DFT results

[r2SCAN meta-GGA] ThIr (Cmcm), (111) slab: workfunction = 3.36 eV
[r2SCAN meta-GGA] Hf2CuAs (P21/m), (111) slab: workfunction = 4.03 eV
[r2SCAN meta-GGA] TbFeSi2 (P21/m), (100) surface: workfunction = 3.08 eV
[r2SCAN meta-GGA] ScRh2Sn2 (Pmmn), (011) slab: workfunction = 3.46 eV
[r2SCAN meta-GGA] Pd4AuB (C2/m), (10-1) slab: workfunction = 4.48 eV
[r2SCAN meta-GGA] Nb2NiP (P21/m), (100) slab, no spin: workfunction = 4.43 eV
[r2SCAN meta-GGA] Fe5Co4Ge (C2/m), (310) surface: workfunction = 4.42 eV
[r2SCAN meta-GGA] Sr3Pt2Ga (Cmcm), (041) slab: workfunction = 2.39 eV